Simulation summary

compound, space group, functional, formation energy referenced to the C2/m phases of Pb3SnS4 and Pb3SnSe4 [meV/atom]
monoclinic Pb3SSe3Sn, Cm, HISS, 3.732